{"compound": "substitutional silicon defect (Si_C) near the SiO2-on-SiC interface (4H polytype, (1-100) plane)", "system": "z = 0.2 Å into a-SiO2 (z = 0 at interface 2), bonding neighbors: 1 O, 3 Si", "method": "r2SCAN", "remark": "one site in one model; shallow levels aren't counted; its depth differs with its charge", "trap charge state in equilibrium with EF at Ev of 4H-SiC [e]": 1, "defect charge state with the Fermi level at the conduction band edge of 4H-SiC [e]": 0.00}